DFT results

compound & space group & method & V/N [A^3/atom] \\
\hline
Pt$_{3}$PbSn$_{5}$ & #129 & r²SCAN & 23.2 \\
CsYSc$_{4}$Zr$_{2}$N$_{8}$ & #194 & r²SCAN & 13.3 \\
YZr$_{15}$O$_{12}$N$_{13}$ & #146 & r²SCAN & 12.9 \\
CoAl$_{3}$O$_{6}$ & #7 & r²SCAN & 8.5 \\